{"formula": "K + Co system (two neutral atoms in free space)", "case": "ΔE = E_pair − ΣE_atom, lowest electronic state identified", "xc": "scalar-relativistic MP2", "remark": "not checked against measurements", "interaction energy (0.2 Å apart) [eV]": 9684.3, "interaction energy (0.25 Å apart) [eV]": 6026.4, "interaction energy (0.3 Å apart) [eV]": 3888.2, "interaction energy (0.35 Å apart) [eV]": 2601.8, "interaction energy (0.4 Å apart) [eV]": 1814.1, "interaction energy (0.45 Å apart) [eV]": 1315.8}
{"formula": "Co + Sr system (two neutral atoms in free space)", "case": "ΔE = E_pair − ΣE_atom, lowest electronic state identified", "xc": "scalar-relativistic MP2", "remark": "not checked against measurements; far from CCSD(T), as second order isn't enough", "interaction energy (1.2 Å apart) [eV]": 34.40, "interaction energy (1.3 Å apart) [eV]": 18.72, "interaction energy (1.4 Å apart) [eV]": 8.916, "interaction energy (1.5 Å apart) [eV]": 3.958}
{"formula": "an isolated pair of neutral N and Ga atoms", "case": "lowest electronic state found, relative to the separate atoms", "xc": "scalar-relativistic r2SCAN", "remark": "not checked against measurements", "interaction energy (0.125 Å apart) [eV]": 10348.4, "interaction energy (0.15 Å apart) [eV]": 7454.6, "interaction energy (0.2 Å apart) [eV]": 4225.3, "interaction energy (0.25 Å apart) [eV]": 2638.0, "interaction energy (0.3 Å apart) [eV]": 1776.7, "interaction energy (0.35 Å apart) [eV]": 1241.5}
{"formula": "K + W system (two neutral atoms in free space)", "case": "ΔE = E_pair − ΣE_atom, lowest electronic state identified", "xc": "scalar-relativistic MP2", "remark": "not checked against measurements; lacks spin-orbit coupling, which matters here", "interaction energy (1.6 Å apart) [eV]": 12.33, "interaction energy (1.8 Å apart) [eV]": 5.786, "interaction energy (2 Å apart) [eV]": 2.826}
{"formula": "an isolated pair of neutral Mg and Ca atoms", "case": "lowest electronic state found, relative to the separate atoms", "xc": "scalar-relativistic ωB97M-V", "remark": "not checked against measurements", "interaction energy (0.125 Å apart) [eV]": 11917.3, "interaction energy (0.15 Å apart) [eV]": 8691.9, "interaction energy (0.2 Å apart) [eV]": 5012.6, "interaction energy (0.25 Å apart) [eV]": 3143.9, "interaction energy (0.3 Å apart) [eV]": 2123.9, "interaction energy (0.35 Å apart) [eV]": 1526.7}
{"formula": "O + Bi system (two neutral atoms in free space)", "case": "ΔE = E_pair − ΣE_atom, lowest electronic state identified", "xc": "scalar-relativistic LDA", "remark": "not checked against measurements", "interaction energy (0.5 Å apart) [eV]": 1058.5, "interaction energy (0.6 Å apart) [eV]": 592.0, "interaction energy (0.7 Å apart) [eV]": 345.5, "interaction energy (0.8 Å apart) [eV]": 209.0}
{"formula": "Ga + Xe system (two neutral atoms in free space)", "case": "ΔE = E_pair − ΣE_atom, lowest electronic state identified", "xc": "scalar-relativistic PBE0", "remark": "not checked against measurements", "interaction energy (0.7 Å apart) [eV]": 801.2, "interaction energy (0.8 Å apart) [eV]": 487.9, "interaction energy (0.9 Å apart) [eV]": 299.9, "interaction energy (1 Å apart) [eV]": 189.5, "interaction energy (1.1 Å apart) [eV]": 124.0, "interaction energy (1.2 Å apart) [eV]": 83.66}
{"formula": "H + In system (two neutral atoms in free space)", "case": "ΔE = E_pair − ΣE_atom, lowest electronic state identified", "xc": "scalar-relativistic CCSD(T)", "remark": "not checked against measurements", "interaction energy (0.6 Å apart) [eV]": 64.41, "interaction energy (0.7 Å apart) [eV]": 38.69, "interaction energy (0.8 Å apart) [eV]": 23.76, "interaction energy (0.9 Å apart) [eV]": 14.42, "interaction energy (1 Å apart) [eV]": 8.329, "interaction energy (1.1 Å apart) [eV]": 4.283}
{"formula": "Li + Si system (two neutral atoms in free space)", "case": "ΔE = E_pair − ΣE_atom, lowest electronic state identified", "xc": "scalar-relativistic ωB97M-V", "remark": "not checked against measurements", "interaction energy (1.2 Å apart) [eV]": 8.206, "interaction energy (1.3 Å apart) [eV]": 5.877, "interaction energy (1.4 Å apart) [eV]": 4.132, "interaction energy (1.5 Å apart) [eV]": 2.739, "interaction energy (1.6 Å apart) [eV]": 1.368, "interaction energy (1.8 Å apart) [eV]": -0.397}
{"formula": "an isolated pair of neutral F and Xe atoms", "case": "lowest electronic state found, relative to the separate atoms", "xc": "scalar-relativistic CCSD(T)", "remark": "not checked against measurements", "interaction energy (0.2 Å apart) [eV]": 8776.4, "interaction energy (0.25 Å apart) [eV]": 5407.7, "interaction energy (0.3 Å apart) [eV]": 3580.4, "interaction energy (0.35 Å apart) [eV]": 2499.8, "interaction energy (0.4 Å apart) [eV]": 1789.4, "interaction energy (0.45 Å apart) [eV]": 1295.4}
{"formula": "Na + Rh system (two neutral atoms in free space)", "case": "ΔE = E_pair − ΣE_atom, lowest electronic state identified", "xc": "scalar-relativistic ωB97M-V", "remark": "not checked against measurements", "interaction energy (1.8 Å apart) [eV]": 1.878, "interaction energy (2 Å apart) [eV]": 0.277, "interaction energy (2.2 Å apart) [eV]": -0.696, "interaction energy (2.4 Å apart) [eV]": -1.190}
{"formula": "Ge + Pb system (two neutral atoms in free space)", "case": "ΔE = E_pair − ΣE_atom, lowest electronic state identified", "xc": "scalar-relativistic PBE0", "remark": "not checked against measurements", "interaction energy (0.35 Å apart) [eV]": 9056.2, "interaction energy (0.4 Å apart) [eV]": 6249.0, "interaction energy (0.45 Å apart) [eV]": 4422.0, "interaction energy (0.5 Å apart) [eV]": 3156.6, "interaction energy (0.6 Å apart) [eV]": 1674.2, "interaction energy (0.7 Å apart) [eV]": 958.7}
{"formula": "an isolated pair of neutral Kr and Zr atoms", "case": "lowest electronic state found, relative to the separate atoms", "xc": "scalar-relativistic MP2", "remark": "not checked against measurements", "interaction energy (2.4 Å apart) [eV]": 1.111, "interaction energy (2.6 Å apart) [eV]": 0.590, "interaction energy (2.8 Å apart) [eV]": 0.360, "interaction energy (3 Å apart) [eV]": 0.248}
{"formula": "an isolated pair of neutral S and Cr atoms", "case": "lowest electronic state found, relative to the separate atoms", "xc": "scalar-relativistic PBE0", "remark": "not checked against measurements", "interaction energy (1.8 Å apart) [eV]": -2.021, "interaction energy (2 Å apart) [eV]": -2.984}
{"formula": "Ar + Br system (two neutral atoms in free space)", "case": "ΔE = E_pair − ΣE_atom, lowest electronic state identified", "xc": "scalar-relativistic Hartree-Fock", "remark": "not checked against measurements", "interaction energy (3 Å apart) [eV]": 0.183}
{"formula": "He + Zr system (two neutral atoms in free space)", "case": "ΔE = E_pair − ΣE_atom, lowest electronic state identified", "xc": "scalar-relativistic r2SCAN", "remark": "not checked against measurements; r2SCAN's free Zr atom has a configuration that isn't the lowest in CCSD(T)", "interaction energy (2 Å apart) [eV]": 0.206, "interaction energy (2.2 Å apart) [eV]": 0.103, "interaction energy (2.4 Å apart) [eV]": 0.067}